Simulation summary

orthorhombic V<sub>3</sub>SiB<sub>5</sub> [#63]
functional: GGA-PBE
incompressibility: 260 GPa